binary-encounter-Bethe (BEB) theory on G0W0 levels//ωB97X-D3(BJ) predicts that gaseous Fe(CO)4(NMe3) (name: tetracarbonyl(trimethylamine)iron) (remark: not checked against measurements) has a maximum total electron ionization cross section σ_max of 27.6 Å² and an electron energy at the ionization cross section maximum of 89 eV.

RPBE//rev-vdW-DF2 predicts that the reaction N2H4* → 2 NH2* on Mo(321) precovered with 1.8 acac per nm² (1.67 nm² cell, acac: acetylacetonate) (remark: the layer has a lower arrangement that the search missed) has a forward activation barrier from the adsorbed reactant of 0.14 eV and an ETS − E(separately adsorbed products) of 3.52 eV.

r²SCAN gives the sulfur–vacancy complex (SGe–VGe) in diamond-cubic germanium (in its lowest form at each charge) a lowest principal value of the force dipole tensor at defect charge q = -1, Fermi level at the top of the valence band (positive when it dilates the crystal) of -14.5 eV, a median eigenvalue of Pij for q = -1 and EF = Ev (positive = lattice expansion) of -6.2 eV and a highest elastic dipole principal value for the defect with charge -1, Fermi level at the top of the valence band (expansion positive) of -1.4 eV.

r²SCAN gives Mg on Si's site next to Ti on Si's site in beta-Si3N4 (P63/m) (net spin 0 μB at charge 0 and 1 μB at charge -1, in a metastable form at charge -1) (remark: the spin is unsure; such values missed their lab check) a Franck–Condon energy EFC in final charge state -1, from the ground-state geometry of initial charge state 0 of 3.14 eV.

r²SCAN predicts that the recoil ejection of O from the surface of bare m-HfO2(-111) surface (kick 50° from the outward normal at a random open azimuth to the O atom, which has 2 O-Hf bonds to the surface and is outermost, 1.31 nm² cell at 0 K) (remark: not checked against measurements) has an E_removal (neutral O to infinite separation, unrelaxed) of 9.85 eV.

r²SCAN gives InGaZnO4:Si (R3m) at a doping concentration of 4.9×10²⁰ cm⁻³ (4% of Zn replaced) (crystal with Ga and Zn in separate layers, periodic array of neutral dopants, at the undoped r2SCAN lattice, site symmetry m, no spin-orbit coupling) (remark: the same calculation in HSE06 missed its lab check) a calculated energy gap change of the dopant-free host with an equal number of excess electrons in a homogeneous neutralizing background of -0.002 eV, a shift of the absorption edge to higher energy in the dopant-free host with the same number of extra electrons in jellium of 1.145 eV, an electron optical effective mass (undoped host, same electron concentration, jellium background) of 0.413 mₑ and a bare free-carrier plasmon energy of the impurity-free host with the same number of added electrons in jellium of 1.81 eV.

optB88-vdW//rev-vdW-DF2 predicts that the reaction NiCpN* → NiN* + (Cp)* on Al-terminated NiAl(100) (remark: this method puts whole depositions too far uphill) has an energy change of the surface reaction, each species adsorbed on its own of -0.29 eV.

PBEsol gives the band of the antisymmetric C-H stretch of CH3 bonded to Si (the higher in wavenumber of 2 such; 2 modes per cell) at the reacting site after the step O-H* + O-SiMe2(NMe2)* → (O)2SiMe2* + HNMe2 (earlier: SiMe2(NMe2)2 binds at O-H and loses NMe2 as HNMe2) on hydroxylated α-Al2O3(0001), with 15.3 bridging OH per nm² (1.4 nm² cell) (remark: not checked against measurements; the product may have lower forms) an IIR per cell (E ⊥ surface) of 2.7 km/mol.

PBEsol gives the band of the Si-O stretch of OH bonded to Si (mixed with the bend of OH bonded to Si; the lower in wavenumber of 2 such; one mode per cell) at the reacting site after the step O-H* + Si(nPr)Cl3 → O-Si(nPr)Cl2* + HCl on amorphous SiO2 with 4.1 OH per nm² (1.5 nm² cell) (remark: not checked against measurements; one small patch, and a learned potential made the glass; the product may have lower forms; rough, from few k-points) a total in-plane IR intensity per cell (both components added) of 350 km/mol.

RPBE//r2SCAN+rVV10 gives the reaction SiH3Cl(g) → SiH3* + Cl* (dissociative adsorption) at the two atoms of one dimer (bare Si and bare Si) on otherwise H-covered 2×1 surface of 3C-SiC(001) (1.52 nm² cell) (remark: not checked against measurements) an adsorption energy before reaction, E(adsorbed) − E(separated) of 0.12 eV and a product energy referenced to the separated reactants of -2.04 eV.

r²SCAN gives Co at the coherent Ir(111)/Ru(0001) interface (substituting for Ir 1.1 Å from the interface plane, one solute atom per 0.77 nm², matched at 1:1 surface cells, rotated by 0°, Ru strained by 0.5% and 0.5%) (remark: not checked against measurements; an idealized interface, with no sites tried inside the Ru) a solute binding energy relative to a substitutional site in bulk Ir, negative if bound of 0.32 eV.

DD-PBE0 on HSE06 geometries gives C on B's site next to a vacancy of B in BN (F-43m) (charge -1, spin 1/2, about Cs symmetry, nucleus: C with 4 N at 1.40 to 1.55 Å, part of the defect, 4.05 Å from the atom with the most spin) an isotropic HFCC for ¹³C of 0.76 MHz, a ¹³C anisotropic hyperfine parameter b (A∥ = a + 2b) of 0.38 MHz and a net unpaired spin inside the atomic Voronoi polyhedron of 0.001 electrons.

r2SCAN molecular dynamics gives the N knock-on in disilicon dinitride oxide (Si2N2O) (sinoite structure, axes c < b < a, bonded to 3 Si, 200-atom cell at 0 K, kicked along [-0.17 1 -0.64], 54° from pointing at a bonded neighbour, on a line that passes 1.4 Å from the Si atom 1.0 Å ahead, one trajectory after a recoil of 17.2 eV) a time of maximum potential energy of 51.4 fs, a distance between the recoiling atom and its original site at the time of maximum PE of 2.81 Å, a closest approach between any two nitrogen atoms in the cell of 1.41 Å, a minimum N–O distance reached in the cell of 2.20 Å, a minimum N–Si distance reached in the cell of 1.46 Å and a closest approach between any two oxygen atoms in the cell of 2.75 Å.

r2SCAN ΔSCF gives an O atom (neighbours Zn at 1.88 Å (which has 4 O), Zn at 2.01 Å (5 O), In at 2.12 Å (6 O); 2.95 Å from the defect) at an O vacancy (charge +2; the missing O was bonded to 2 In and 1 Zn; nearest metals In at 2.1 Å, Zn at 2.4 Å, In at 3.0 Å, Zn at 3.0 Å and In at 3.2 Å) in amorphous indium zinc oxide with an atomic In:Zn ratio of 2:1 (remark: not checked against measurements; a learned potential made the glass; includes a lasting rearrangement of the glass; without the cell's charged background, about 0.2 eV higher per unit of positive charge) an O 1s core-level binding energy shift relative to the O average in the defect-free film of -0.95 eV.

PBEsol+SOC + Landauer transport gives B at the Σ11 (113)[1-10] symmetric tilt grain boundary in bcc W (interstitial, 3.0 solute atoms per nm²) (remark: the same calculation in r2SCAN missed its lab check on pure metals' clean boundaries; the functionals differ widely on the added resistance; may not be converged) an additional specific resistance due to the solute of 0 fΩ m², a RA product of 1.53 fΩ m², an electron reflection coefficient R (mean) of 55.0 % and a Landauer conductance divided by cross-sectional area of 0.3599 ×10¹⁵ S/m².

LAK + Landauer transport predicts that W at the Σ17 (410)[001] symmetric tilt grain boundary in fcc Cu (substituting for Cu, 3.79 solute atoms per nm²) (remark: the same calculation in r2SCAN missed its lab check on pure metals' clean boundaries; may not be converged) has an additional specific resistance due to the solute of 0.65 fΩ m², a RA product of 0.783 fΩ m², an electron reflection coefficient R (mean) of 47.0 % and a Landauer conductance divided by cross-sectional area of 0.6000 ×10¹⁵ S/m².

PBE0-D3(BJ)/SMD//B3LYP-D4 with 12 explicit outer waters gives the aqueous half-reaction [Ru(NH3)3(H2O)4]⁴⁺ + e⁻ ⇌ [Ru(NH3)3(H2O)3]³⁺ + H2O (remark: the method's mean absolute error on like measurements is 0.19 V) a standard half-cell reduction potential versus SHE of 2.32 V.

HISS gives the gallium–vacancy complex (GaHf–VO) in ordered Hf0.5Zr0.5O2 (#7) (on the O site with 2 Hf + 1 Zr neighbours at a mean 2.11 Å, net spin 1 μB at charge +2 and 0 μB at charge +1) (remark: such barriers missed their lab check, and real ones can be far lower) a Marcus barrier height for electron trapping at the defect with charge +2 of 2.47 eV.

rev-vdW-DF2 gives atomic O on the Pt(111) surface (the most weakly bound atom of an adsorbed layer of 4.2 O atoms/nm² (2 per cell), with the others left on the surface, most stable site) a ν_min(O) (lowest of 3 modes, fixed host) of 376 1/cm, an intermediate frequency among the three frozen-host vibrational modes of the oxygen atom of 390 1/cm and an O local vibrational mode (LVM) frequency, highest of three, host frozen of 438 1/cm.

r²SCAN gives a Si DB with 3 O back-bonds near a nitrided SiO2/Si0.75Ge0.25(110) interface (Si0.75Ge0.25 strained to Si) (6.1 Å into the amorphous SiO2 from interface 1, total charge 0, reaction: Si• + HF → Si-F + H) (remark: one path at one site in one model; the released atom ends up bonded, not free; the reactants have a lower arrangement; not checked against measurements) an energy of the initial state with respect to the neutral dangling bond plus free HF of -0.30 eV.

HSE06-D3(BJ)//r2SCAN+rVV10 gives a neutral Al atom on Si's site in hydrogen-covered Si(001) (2×1 reconstruction, lateral strain −3.0%) (2.22 nm² cell) (remark: its electronic state is in doubt; its k-points omit Γ, so the gap may be too wide) a calculated slab gap incl. surface states, Al in the outermost atomic layer of 0.46 eV, an E_HOMO (vs. vacuum), Al in the first atomic layer of -5.24 eV, a slab LUMO energy with Al in the top atomic layer, vacuum-referenced of -4.79 eV, a calculated gap of the thin slab with its surface states (with Al in the third atomic layer (between the dimer rows)) of 0.32 eV, a highest occupied level of the slab (with Al in the third atomic layer (between the dimer rows), relative to vacuum) of -5.17 eV and a lowest unoccupied level of the slab (with Al in the third atomic layer (between the dimer rows), relative to vacuum) of -4.86 eV.

ωB97M-V//ωB97X-D3(BJ) gives the gas-phase ligand exchange Zr(N(CH3)2)4 + AlCl3 → Zr(N(CH3)2)3Cl + Al(N(CH3)2)Cl2 (remark: not checked against measurements) an enthalpy change of the reaction at 298 K of -69.5 kJ/mol, a ΔGr at 1 bar and 100 °C of -68.8 kJ/mol, a ΔGr at 1 bar and 200 °C of -69.2 kJ/mol, a ΔGr at 1 bar and 300 °C of -69.6 kJ/mol and a ΔGr at 1 bar and 400 °C of -70.1 kJ/mol.

r2SCAN on r2SCAN+rVV10 geometries gives a C atom (bonded to 2 H, C and Si) of intact adsorbed (3-aminopropyl)triethoxysilane on Ru(0001), with a full layer of H in fcc hollows (coverage 0.63 per nm²) (remark: at best metastable, as a reacted form is lower) a Q_Bader of C (ground state) of -0.66 e.

r²SCAN gives interstitially incorporated Ta in amorphous Cu50Zr50 (relaxed from the largest voids, mean over sites) (remark: not checked against measurements; a learned potential made the glass) an E_sol vs. bulk Ta of 1.21 eV and a solution energy at the transition state of the lowest-barrier hop (bulk Ta reference) of 2.09 eV.